Relaxed structures from a DFT study of the reaction H2O* → OH* + H* on Mo(321) precovered with 2.4 (Cp) per nm²

They can include metastable forms and reference structures, such as a clean host or a free molecule. Learned potentials proposed many of the starting structures, and made any amorphous part.

A slab (C20H20Mo99), relaxed in rev-vdW-DF2 with the first 45 atoms held:
139
Lattice="13.6343 0 0 -5.9991 12.2436 0 0 0 25" pbc="T T F"
Mo 0 0 6
Mo 2.363 1.36 6
Mo 4.727 2.721 6
Mo 7.09 4.081 6
Mo 9.453 5.442 6
Mo -1.818 6.802 6
Mo 0.545 8.162 6
Mo 2.909 9.523 6
Mo 5.272 10.883 6
Mo 9.271 0.291 6.841
Mo 11.635 1.652 6.841
Mo 0.364 3.012 6.841
Mo 2.727 4.373 6.841
Mo 5.09 5.733 6.841
Mo 7.453 7.093 6.841
Mo -3.818 8.454 6.841
Mo -1.454 9.814 6.841
Mo 0.909 11.175 6.841
Mo 4.908 0.583 7.683
Mo 7.272 1.943 7.683
Mo 9.635 3.304 7.683
Mo -1.636 4.664 7.683
Mo 0.727 6.025 7.683
Mo 3.09 7.385 7.683
Mo 5.454 8.745 7.683
Mo 7.817 10.106 7.683
Mo -3.454 11.466 7.683
Mo 0.545 0.875 8.525
Mo 2.909 2.235 8.525
Mo 5.272 3.595 8.525
Mo 7.635 4.956 8.525
Mo 9.998 6.316 8.525
Mo -1.272 7.677 8.525
Mo 1.091 9.037 8.525
Mo 3.454 10.397 8.525
Mo 5.817 11.758 8.525
Mo 9.817 1.166 9.366
Mo 12.18 2.526 9.366
Mo 0.909 3.887 9.366
Mo 3.272 5.247 9.366
Mo 5.636 6.608 9.366
Mo 7.999 7.968 9.366
Mo -3.272 9.328 9.366
Mo -0.909 10.689 9.366
Mo 1.454 12.049 9.366
Mo 3.09 0.123 10.205
Mo 5.45 1.482 10.22
Mo 7.824 2.835 10.226
Mo 10.182 4.19 10.225
Mo -1.089 5.558 10.217
Mo 1.27 6.923 10.22
Mo 3.636 8.278 10.23
Mo 5.999 9.636 10.225
Mo -5.275 10.996 10.217
Mo 12.376 0.411 11.033
Mo -3.062 7.205 11.033
Mo 1.116 1.772 11.065
Mo 3.472 3.14 11.081
Mo 5.846 4.502 11.064
Mo 8.21 5.862 11.066
Mo -0.701 8.578 11.072
Mo 1.645 9.943 11.085
Mo 4.028 11.302 11.073
Mo 7.991 0.699 11.885
Mo 10.353 2.038 11.925
Mo -0.908 3.408 11.865
Mo 1.448 4.78 11.894
Mo 3.818 6.144 11.881
Mo 6.16 7.499 11.918
Mo 8.558 8.845 11.862
Mo -2.729 10.215 11.864
Mo -0.383 11.582 11.867
Mo -4.703 11.844 12.727
Mo 3.631 0.991 12.79
Mo 6.049 2.333 12.761
Mo 8.398 3.691 12.773
Mo 10.747 5.071 12.767
Mo -0.532 6.412 12.752
Mo 1.849 7.777 12.783
Mo 4.175 9.142 12.765
Mo 6.582 10.497 12.769
Mo 3.996 4.018 13.446
Mo 6.341 5.333 13.449
Mo 4.501 12.132 13.447
Mo 12.905 1.288 13.519
Mo 8.683 6.705 13.456
Mo -2.569 8.105 13.522
Mo 2.154 10.833 13.457
Mo 1.602 2.596 13.57
Mo -0.234 9.415 13.566
Mo 6.177 0.207 14.197
Mo 2.017 5.631 14.212
Mo 6.796 8.36 14.231
Mo 10.969 2.869 14.3
Mo -0.356 4.301 14.281
Mo -4.508 9.64 14.315
Mo -2.191 11.111 14.291
Mo 8.506 1.544 14.493
Mo 4.332 6.952 14.461
C 0.489 1.631 15.562
C -1.419 8.453 15.598
H 1.028 0.719 15.826
C 12.645 1.701 15.794
C -2.903 8.523 15.803
C 1.046 2.95 15.917
H -0.886 7.537 15.864
H 6.785 3.526 15.987
C -0.869 9.769 15.959
H 3.732 9.435 16.106
C 7.472 2.717 16.217
C -1.277 3.106 16.23
H 2.084 3.08 16.234
C -3.2 9.928 16.233
H 12.194 0.851 16.317
C 7.106 1.327 16.332
H -3.389 7.682 16.307
C 5.378 7.904 16.271
C 4.024 8.401 16.265
H 0.168 9.913 16.273
H 6.067 0.965 16.44
C -0.012 3.801 16.414
H 6.287 8.541 16.394
C -1.933 10.624 16.432
C 8.869 2.828 16.466
H 9.415 3.771 16.51
C 3.155 7.297 16.499
C 5.326 6.49 16.552
H 2.069 7.355 16.587
C 8.295 0.6 16.691
H 6.187 5.843 16.698
C 3.957 6.124 16.679
C 9.372 1.516 16.761
H 11.527 3.36 16.898
H 3.588 5.128 16.917
H -4.06 10.171 16.873
H 2.354 11.775 16.886
H 10.386 1.263 17.054
H 0.133 4.647 17.088
H -1.798 11.484 17.09
